Computed values

an Ir₆NbTi₅(010) slab (space group Immm, no. 71) (10.5 Å film) was studied in r2SCAN meta-GGA, where its density of states within about 0.2 eV of the Fermi level equals 0.537 states/eV per atom.
Within rev-vdW-DF2, the (001) surface of Hf2TaNbGe2 (space group Immm) (7.3 Å film) is found to have a density of states within about 0.2 eV of the Fermi level of 0.605 states/eV per atom.
a Fe₂Ir₃Zn(110) slab (space group P4/mmm, no. 123) (5.7 Å film) was studied in HSE06 hybrid DFT, where its density of states within about 0.2 eV of the Fermi level equals 0.418 states/eV per atom, its spin polarisation near the Fermi level equals -27.69 % and its largest spin moment on one atom equals 3.624 μB.
A (100) slab of SZr (about 9 Å thick, with Te for the outermost S) was studied in r2SCAN meta-GGA, where its density of states within about 0.2 eV of the Fermi level equals 0.682 states/eV per atom.
Within HISS, MgTiZr₂ (space group P4/mmm, no. 123) is found to have a density of states within about 0.2 eV of the Fermi level of 0.589 states/eV per atom.
a CoMnSn₄(100) slab (space group I422, no. 97) (12.9 Å film) was studied in HSE06 hybrid DFT, where its density of states within about 0.2 eV of the Fermi level equals 0.373 states/eV per atom, its spin polarisation near the Fermi level equals -21.59 % and its largest spin moment on one atom equals 4.098 μB.
Within DFT-LDA, an AsNi₂Sn(001) slab (space group Pmmn, no. 59) (6.5 Å film) (remark: doubtful) is found to have a density of states within about 0.2 eV of the Fermi level of 0.675 states/eV per atom.
Within r2SCAN meta-GGA, a CN₂NbTi₂(110) slab (space group I4mm, no. 107) (10.7 Å film) is found to have a density of states within about 0.2 eV of the Fermi level of 0.360 states/eV per atom.
The (100) surface of Ti2IrGe2 (space group P4/mnc) (9.6 Å film) was studied in SOGGA, where its density of states within about 0.2 eV of the Fermi level equals 0.616 states/eV per atom.
Within HSE06 hybrid DFT, the (100) surface of BaFeRhP2 (space group I-4m2) (7.7 Å film) is found to have a density of states within about 0.2 eV of the Fermi level of 0.349 states/eV per atom, a spin polarisation near the Fermi level of 49.43 % and a largest spin moment on one atom of 2.711 μB.
Within HSE12s, a CuNi₂Ti(100) slab (space group Pmmn, no. 59) (6.3 Å film) is found to have a density of states within about 0.2 eV of the Fermi level of 0.298 states/eV per atom.
Within BEEF-vdW, a (010) slab of Bi₇La₃ (about 13 Å thick, with As for the outermost Bi) is found to have a density of states within about 0.2 eV of the Fermi level of 0.556 states/eV per atom.